First-principles data

Task: estimate the HSE result for a Fe dopant on an Al site (Fe_{Al}) (site 1 of 2) in trigonal In4Al2P3As3 [P3m1] (1 in 8).
Answer: theoretical widest gap near the Fermi level 0.804 eV, theoretical gap between filled and empty levels 0.804 eV, net spin moment of the cell 5 μB and largest spin moment on one atom 3.796 μB

Task: estimate the SOGGA result for orthorhombic CuBSSe [I212121].
Answer: volume 14.9 Å³ per atom

Task: estimate the r²SCAN result for tetragonal Mo4BSi(101) surface [P4/mcc] (3.7 Å film).
Answer: surface energy 2.58 J/m²

Task: estimate the HSE result for a Hg dopant on an Al site (Hg_{Al}) (site 1 of 2) in tetragonal ordered In0.25Al0.75P [P-4m2] (1 in 12).
Answer: theoretical widest gap near the Fermi level 1.917 eV and theoretical gap between filled and empty levels 0.000 eV